Calculated properties

Si2CN4 [Aea2, No. 41], Co_C center, Δμ_i = 0 for all elements, relative to the elemental phases; rev-vdW-DF2 with HSE06 band edges (remark: not converged with the cell's size; not checked against measurements); defect formation energy with E_F halfway between the VBM and CBM: 4.48 eV; favoured charge state with the Fermi energy at the middle of the band gap: 0.00 e
fluorinated w-ZnO(10-10) (11.9 F/nm²), ligand transfer F* + Al(CH3)3 → CH3* + AlF(CH3)2, which hands CH3 to a top Zn atom (originally bonded to 4 F and 1 O; already with 1 CH3 in place of as many F; already 4.5 Å from its original site), 1.34 nm² surface cell; HSE06-D3(BJ)//r2SCAN+rVV10 (remark: r2SCAN+rVV10 missed its lab check on barriers; a higher saddle may lie on the way; a lower path may exist; a more strongly bound state lies off this path; the barrier may be largely the molecule's release from another site; the surface is metastable, as it has a lower form); overall activation energy with desorption included, taken as the largest climb from any state to a later one: 1.53 eV
α-cristobalite SiO2(101) surface with 4.9 single silanol groups per nm², band of the O-H stretch of hydrogen-bonded OH bonded to Si (one mode per cell) at the reacting site after the step Zr-O-H* + HfCl4 → Zr-O-HfCl3* + HCl (earlier: ZrCl4 binds at O-H and loses Cl as HCl, then H2O replaces the grafted group's Cl with OH, releasing HCl (three times)), cell area 1.6 nm²; GGA-PBEsol (remark: not checked against measurements; the product may have lower forms); out-of-plane IR intensity per cell: 180 km/mol
slab of orthorhombic Hf0.5Zr0.5O2 between the (001) faces of two tungsten electrodes, with a further 6.0 O atoms per square nanometre, O atom (bonded to 2 Zr at 2.13 to 2.23 Å and 2 Hf at 2.16 to 2.23 Å; 2.8 Å from the defect's centre; 4.1 Å into the orthorhombic Hf0.5Zr0.5O2 from the electrode's outer plane that the polarization points towards) at interstitial F (2.5 Å into the orthorhombic Hf0.5Zr0.5O2 from the electrode's outer plane that the polarization points towards) in a stack; PBEsol ΔSCF on r2SCAN geometries (remark: atoms' shifts narrowly missed their lab check; one small model of the interface; the stack has a lower, rebuilt form; includes a wider rearrangement of the stack); O 1s chemical shift relative to the same atom in the absence of the defect: -0.37 eV; initial-state O 1s binding energy shift relative to the same atom in the defect-free structure: -0.42 eV; final-state relaxation contribution to the O 1s BE shift vs. the same atom with no defect: 0.05 eV
one Hf atom on free-standing 1H-MoS2 single layer with one column of S (upper and lower) substituted by O, at the saddle point for penetration through the sheet; r2SCAN+rVV10; nearest-neighbour Hf–S distance: 2.58 Å; sheet distortion energy (E_dist): 8.27 eV
N-covered Ge(100) at 6.3 N atoms/nm², starting from the clean p(2×2) buckled-dimer surface, removal of one surface atom as Ge(g), 1.28 nm² surface cell; rev-vdW-DF2//r2SCAN+rVV10 (remark: not checked against measurements; a rebuilt layer, which a real surface needn't reach; an upper bound); energy of removal at the most favourable site found, using surface ligands where any are needed: 4.11 eV
ZrHfO4 [Pc, No. 7], Sr_Hf-Sr_Hf complex, polar orthorhombic phase, Hf and Zr in alternate (001) planes, charge -1, spin 1/2, about C1 symmetry, nucleus: O with 1 O at 2.06 Å, 1 Hf at 2.11 Å, 1 Zr at 2.11 Å and 1 Sr at 2.28 Å, with the most spin; HSE (remark: this charge is never the stable one); p-projected spin magnetization within the atom's PAW sphere: 0.502 electrons
SiC [P6_3mc, No. 186], interstitial Na atom at the Si-type core of the Frank partial of vacancy character, polytype 4H, Burgers vector b = 1/4[0001], line sense ⟨11-20⟩, fault lying in (0001), best core structure located, defects 12.3 Å apart along the core; HSE06 on r2SCAN geometries (remark: not checked against measurements); stable q (core site, E_F − E_V = E_g/2): 1 e; ground-state charge of the defect in bulk material away from the dislocation, E_F at the middle of the band gap: 1 e; Fermi level above the bulk VBM at which the defect at the core changes between charge states +3 and +2: 0.81 eV; Fermi level above the bulk VBM at which the defect at the core changes between charge states +2 and +1: 1.00 eV; Fermi level above the bulk VBM at which the defect at the core changes between charge states +1 and 0: 1.79 eV
dissociation of adsorbed Si2H6 into adsorbed SiH3SiH2 and H on Ni/Si-terminated NiSi(111) with 6.9 preadsorbed Cl atoms per nm², surface cell area 1.16 nm²; RPBE//rev-vdW-DF2 (remark: not checked against measurements; the layer rearranges into a higher form than its reference, and a lower one may exist); energy change of the surface reaction, each species adsorbed on its own: -0.11 eV
rhodium replacing one tantalum atom 3.7 Å below the nitrogen-terminated (10-11) face of ε-phase TaN; RPBE on rescaled rev-vdW-DF2 geometries (remark: the same calculation in rev-vdW-DF2 missed its lab check on pure metals; metastable, as a structure with a displaced host atom lies lower); Rh-for-Ta substitution energy vs. solid rhodium and tantalum: 4.12 eV
monoclinic HfO2, Si_Hf-W_Hf complex, charge +1, spin 1/2, about C1 symmetry, nucleus: Hf with 7 O at 2.06 to 2.28 Å, 3.43 Å from the atom with the most spin; PBEsol on HSE06 geometries; spin density integrated over the atom's Voronoi cell: 0.009 electrons
H-terminated diamond(111), reaction NH2(g) + H* → NH3(g) (abstraction by a radical) at a surface C atom, 0.88 nm² surface cell; HSE06-D3(BJ)//r2SCAN+rVV10 with a CCSD(T) cluster correction (remark: not checked against measurements); binding energy before reaction (negative if bound): -0.11 eV; E_rxn (separated products vs. separated reactants): -0.29 eV; product-complex energy relative to the separated reactants (products adsorbed, not yet desorbed): -0.49 eV; product desorption energy: 0.20 eV
zinc-blende ZnS(110) with 1 ML of H2S (one per surface Zn), one-third dissociated into SH and H, band of the rock of CH3 bonded to Si (mixed with the antisymmetric Si-C stretch of CH3 bonded to Si; the 2nd highest in wavenumber of 3 such; 2 modes per cell) at the reacting site after the step S-H* + SiMe3(NMe2) → S-SiMe3* + HNMe2, cell area 1.2 nm²; r2SCAN+rVV10 (remark: not checked against measurements; the product may have lower forms); out-of-plane IR intensity per cell: 5.3 km/mol
Sn substituting for W at the (114)[1-10] symmetric tilt grain boundary in C11b WSi2, substituting for W 1.1 Å from the boundary plane, one solute atom per 0.82 nm²; r²SCAN (remark: not checked against measurements); solute segregation energy, referenced to a substitutional site in bulk WSi2 (negative values favour segregation): -2.29 eV
CH3 adsorbed on the (0001) surface of Ru precovered with 1.9 chd per nm², 1.59 nm² cell, chd: 1,3-cyclohexadiene; RPBE//rev-vdW-DF2 (remark: the same calculation in rev-vdW-DF2 missed its lab check on clean surfaces; the clean surface's cell may differ in width); shift in adsorption energy vs. the clean surface (positive if weaker): 0.22 eV
InH2(CH3) + H2 → InH3 + CH4 (gas-phase protonolysis); transition-state theory with Eckart tunneling on ωB97M-V//ωB97X-D3(BJ) (remark: this method missed its lab check on rates); log10 rate constant (cm3 molecule-1 s-1, 100 °C, high-P limit): -31.9; log10 rate constant (cm3 molecule-1 s-1, 200 °C, high-P limit): -28.0; log10 rate constant (cm3 molecule-1 s-1, 300 °C, high-P limit): -25.3; log10 rate constant (cm3 molecule-1 s-1, 400 °C, high-P limit): -23.4